First-principles data

1. Ni$_5$SrP$_2$ [C2/m]: DFT-r2SCAN (remark: the magnetic order is undecided) total magnetic moment per atom 0.1 μB per atom
2. Hf3B4 [Immm]: DFT-r2SCAN middle principal plasma frequency normalised by the highest 0.67, solar absorptivity of a planar surface 50 %, daylight transmittance at a film thickness of 10 nm 34 %, localised surface plasmon Q factor (−ε$_1$/ε$_2$) for 633 nm light 0.00, R(633 nm) 43 %, polarised reflectance contrast ΔR at 633 nm 8 points
3. Ga$_5$Sc$_3$O$_{12}$ [Ia$\bar{3}$d]: r2SCANh total magnetic moment per atom 0.0 μB per atom
4. ZnCu$_2$GeTeS$_3$ [Cm], temperature: 300: DFT-HSE06 largest principal value of the lattice thermal conductivity tensor at room temperature (HSE06, phonon BTE) 6.55 W/m-K, HSE06-BTE average κ$_{lat}$ at room temperature with no isotope scattering 5.91 W/m-K, four-phonon scattering fraction for heat-carrying phonons at room temperature (BTE, HSE06) 14.5 %, phonon mean free path at 50% cumulative lattice thermal conductivity at room temperature (BTE, HSE06) 128.2 nm, aa component of the lattice thermal conductivity tensor at room temperature (phonon Boltzmann equation, DFT-HSE06) 6.54 W/m-K, κ$_{ph}$,b (300 K, HSE06 BTE) 5.32 W/m-K